{"formula": "an adlayer of atomic O on Al-terminated D023-ZrAl3(110)", "case": "1.47 nm² cell", "xc": "RPBE//rev-vdW-DF2", "remark": "not checked against measurements; the surface itself rearranges", "mean formation energy per adsorbate (21.1 per nm², against O2(g)) [eV]": -4.03, "mean formation energy per adsorbate (21.8 per nm², against O2(g)) [eV]": -4.02}
{"formula": "P-covered Ni₂Al₃(10-11) surface with Al termination (atomic P adlayer)", "case": "slab area 1.21 × 10⁻¹⁴ cm² per cell", "xc": "r2SCAN+rVV10//rev-vdW-DF2", "remark": "not checked against measurements", "mean formation energy per adsorbate (0.8 per nm², against PH3(g) and H2(g)) [eV]": -2.25, "mean formation energy per adsorbate (2.5 per nm², against PH3(g) and H2(g)) [eV]": -2.22, "mean formation energy per adsorbate (4.1 per nm², against PH3(g) and H2(g)) [eV]": -2.15, "mean formation energy per adsorbate (5.0 per nm², against PH3(g) and H2(g)) [eV]": -1.81, "mean formation energy per adsorbate (6.6 per nm², against PH3(g) and H2(g)) [eV]": -1.31, "mean formation energy per adsorbate (8.3 per nm², against PH3(g) and H2(g)) [eV]": -1.07}
{"formula": "atomic C adlayer on Rh(100)", "case": "slab area 1.16 × 10⁻¹⁴ cm² per cell", "xc": "rev-vdW-DF2", "remark": "the surface itself rearranges; the thin slab's top layer has slid", "mean formation energy per adsorbate (13.8 per nm², against CH4(g) and H2(g)) [eV]": 1.41, "mean formation energy per adsorbate (17.2 per nm², against CH4(g) and H2(g)) [eV]": 1.56}
{"formula": "adlayer of RuCp on Al/Ru-terminated RuAl(110)", "case": "slab area 1.01 × 10⁻¹⁴ cm² per cell", "xc": "RPBE//rev-vdW-DF2", "remark": "not checked against measurements; a forced packing, past saturation", "mean formation energy per adsorbate (4.9 per nm², against Ru(s), CH4(g) and H2(g)) [eV]": 7.69}
{"formula": "an adlayer of Cp on Al/Cu-terminated η2-CuAl(001) (axes b < c < a)", "case": "1.23 nm² cell", "xc": "RPBE//rev-vdW-DF2", "remark": "not checked against measurements", "mean formation energy per adsorbate (5.7 per nm², against CH4(g) and H2(g)) [eV]": 7.69}
{"formula": "an adlayer of NH2 on Al/Cu-terminated θ-CuAl2(101)", "case": "1.41 nm² cell", "xc": "RPBE//rev-vdW-DF2", "remark": "not checked against measurements; at best metastable in rev-vdW-DF2; may be far too high, as forms that rebuild the surface were set aside", "mean formation energy per adsorbate (11.4 per nm², against NH3(g) and H2(g)) [eV]": -0.05, "mean formation energy per adsorbate (12.8 per nm², against NH3(g) and H2(g)) [eV]": 0.13}
{"formula": "acetylacetonate adsorbed on Pt(111)", "case": "1.69 nm² cell, acac: acetylacetonate", "xc": "rev-vdW-DF2", "remark": "not checked against measurements", "mean formation energy per adsorbate (4.1 per nm², against CH4(g), H2O(g) and H2(g)) [eV]": 5.37, "mean formation energy per adsorbate (5.3 per nm², against CH4(g), H2O(g) and H2(g)) [eV]": 5.76}
{"formula": "an adlayer of NH2 on Al-terminated NiAl(100)", "case": "1.0 nm² cell", "xc": "rev-vdW-DF2", "remark": "not checked against measurements; at best metastable in rev-vdW-DF2; a forced packing, past saturation", "mean formation energy per adsorbate (14.1 per nm², against NH3(g) and H2(g)) [eV]": -0.66}